First-principles data

AlN (wurtzite), Gd content 33.3% of cation sites, (0001) film at -3% biaxial strain, one quasi-random Al32Gd16N48 cell, uniform polarization reversal through the layered hexagonal structure by GGA-PBEsol => half the switched polarization along c 123.5 μC/cm²
elementary step acac* + NH3* -> Hacac* + NH2* on the Co(0001) surface, Hacac: acetylacetone (enol), acac: acetylacetonate by rev-vdW-DF2 => breaking N-H bond distance at the TS 1.43 angstrom, O-H bond length in the transition state (forming bond) 1.13 angstrom, ν_imag of the transition state (magnitude, slab frozen) 558 cm-1, net Bader charge on the adsorbate in the activated complex -1.19 e, zero-point energy contribution to the forward activation barrier -0.16 eV
a single Rh adatom at an A step (with a square microfacet), with Al in every second site of its edge, of Rh(111) by transition-state theory on PBEsol (remark: the same calculation in r2SCAN+rVV10 missed its lab check on barriers; the added element's arrangement is assumed) => Γ_hop per path for step descent at 25 °C 0.00044 s⁻¹, Γ_hop per path for step descent at 100 °C 0.62 s⁻¹, Γ_hop per path for step descent at 250 °C 2400 s⁻¹, Γ_hop per path for step descent at 400 °C 230000 s⁻¹
amorphous In-Zn oxide (In:Zn = 1:1), H atom (neighbours Zn at 1.82 Å (which has 4 O), Zn at 1.82 Å (4 O); nearest O at 2.35 and 2.65 Å) at interstitial H (charge 0; as H on metal; nearest metals Zn at 1.8 Å, Zn at 1.8 Å, Zn at 2.9 Å, Zn at 3.1 Å and In at 3.6 Å) by r²SCAN (remark: a learned potential made the glass; this form is never the stable one in HSE06) => ¹H isotropic hyperfine coupling constant 723 MHz, principal hyperfine parameter Aii of ¹H (smallest in magnitude) 722 MHz, ¹H hyperfine coupling tensor principal component (intermediate in magnitude) 723 MHz, largest-magnitude principal value of the ¹H hyperfine tensor 725 MHz
AlFI2 adsorbed on the Al/Co-terminated CoAl(110) surface by r2SCAN+rVV10//rev-vdW-DF2 (remark: the same calculation in rev-vdW-DF2 missed its lab check; an adsorbate has partly split; some starts fell apart, so it may be short-lived; the slab's lower magnetic state isn't used) => adsorption energy E_ads (negative = bound) -3.89 eV, formation energy w.r.t. Al(s) + HF(g) + HI(g) + H2(g) -7.04 eV
[RuO3(OH)(H2O)] species in an aqueous medium, trigonal bipyramidal, doublet by ωB97M-V/SMD//B3LYP-D4 with no outer waters => minimum Ru=O Wiberg bond order 1.30, highest Wiberg bond index between ruthenium and an oxo oxygen 1.39, bond order between ruthenium and coordinated OH⁻ from Wiberg analysis 0.68, Ru–OH2 Wiberg bond index 0.17
CH3C(CH)(O)O adsorbate on Ru(10-11) by rev-vdW-DF2 => q_ads (Bader) -1.28 e, ΔΦ upon adsorption (1 adsorbate per 0.93 nm²) -0.55 eV, highest adsorbate normal-mode frequency (harmonic approximation) 3040 cm-1
aqueous cleavage of the B-O bond of [B(OH)F2-OSiH3]⁻ (a cluster model of borosilicate glass) by acid hydrolysis with H3O⁺, 3 further explicit waters, etchant at 1 mol/L, dissociative path by ωB97M-V/C-PCM//B3LYP-D4 (remark: this method missed its lab check; rough, as its top isn't a saddle) => ΔG‡ at 25 °C (maximum rise in G from the reactants or any prior minimum) 44.5 kJ mol⁻¹, log10(k_Eyring/s⁻¹) per bond at 25 °C with 1 mol/L etchant 5.0
ferroelectric orthorhombic HfO2, F_O, charge 0, spin 1/2, on the O site with 3 Hf at a mean 2.10 Å, about C1 symmetry, nucleus: O with 4 Hf at 2.12 to 2.21 Å, 2.14 Å from the atom with the most spin by HSE (remark: this charge is never the stable one; the electron may be partly the host's own) => p-projected spin magnetization within the atom's PAW sphere 0.024 electrons
Si(001)-(2×1) with spectator H adatoms and a single Sn atom in the closest equivalent top-layer site without a direct bond to the reaction site, reaction SiH2Cl2(g) → SiH2Cl* + Cl* (dissociative adsorption) at the two atoms of one dimer (bare Si and bare Si), 2.36 nm² cell by rev-vdW-DF2//r2SCAN+rVV10 (remark: not checked against measurements) => reactant adsorption energy (negative if bound) -0.40 eV, product energy referenced to the separated reactants -2.25 eV
dissociative attachment (e + GeI → Ge⁻ + I, gas phase) by B2GP-PLYP-D3(BJ)//ωB97X-D3(BJ) (remark: not checked against measurements) => reaction threshold energy from thermochemistry at 0 K 1.75 eV
bare (110) face of molybdenum, reaction MoO2Cl2 → MoO2Cl* + Cl* at a full inhibitor layer of trimethylamine (bound by NMe3 → C3H8N* + ½ H2; 3.3 per nm²), less one molecule per cell,, 1.54 nm² cell by optB88-vdW//r2SCAN+rVV10 (remark: not checked against measurements; its electronic state is in doubt) => ΔE_rxn (separated reactants → adsorbed products) -4.56 eV
gaseous C2F5Br, name: bromopentafluoroethane by ωB97X-D3(BJ) => ZPVE 0.740 eV, lowest harmonic frequency 69 cm-1, ω_max (harmonic) 1363 cm-1
amorphous Al2O3 with 7.2 OH per nm², reaction SiH3Me → SiH2Me* + H* (SiH3Me = methylsilane), 1.11 nm² cell by rev-vdW-DF2//r2SCAN+rVV10 (remark: not checked against measurements; one patch of a glass that a learned potential made; the slab has a lower form) => ΔE_rxn (separated reactants → adsorbed products) 0.31 eV
an O vacancy near the interface of HfO2 on Si(001), 2.7 Å into the amorphous HfO2 from interface 1, the upper (001) face of Si against HfO2, at a site bonded to 3 Hf by TASK (remark: one site in one model; shallow levels aren't counted; a nearby site is lower; a lower state of another sort isn't counted; a lower structure may be missing) => thermodynamically stable charge state across the entire band gap of Si 2 e
Hf0.5Zr0.5O2:Ge,Ti (6.25 and 6.25 cat%, respectively) in the monoclinic P21/c phase, stress-free, one quasi-random Hf14Zr14Ge2Ti2O64 cell by r²SCAN => mean static dielectric constant at fixed strain 21.1, minimum principal value of the static relative permittivity tensor at fixed strain 16.9, intermediate principal value of the clamped static dielectric tensor 21.8, maximum principal static dielectric constant, strain-clamped 24.5